Simulation summary

| Compound | System | Method | Remark | Result |
|---|---|---|---|---|
| a Si dangling bond (backed by two O and one Si) near the interface of SiO2 on Si(111) | 1.4 Å into the amorphous SiO2 from interface 1, total charge 0, reaction: Si-H + H2O → Si-OH + H2 | r²SCAN | one path at one site in one model; not checked against measurements | initial state (IS) energy with the noninteracting neutral passivated defect and H2O gas molecule as the reference -0.14 eV; transition-state energy relative to the isolated neutral passivated site and gas-phase H2O 1.44 eV; product-state energy referenced to the isolated neutral passivated defect and gaseous H2O -0.71 eV |
| •Ga≡N3 defect near the interface of SiO2 on polar-face Al0.25Ga0.75N | 0.6 Å into the Al0.25Ga0.75N from interface 1, the metal face, (0001), of Al0.25Ga0.75N against SiO2, total charge 0, reaction: among the atoms of Ga-Cl + H2O, a step that breaks Al-Cl and forms Al-O | HSE | one path at one site in one model; the reactants have a lower arrangement; not checked against measurements | initial state (IS) energy with the noninteracting neutral passivated defect and H2O gas molecule as the reference 0.21 eV |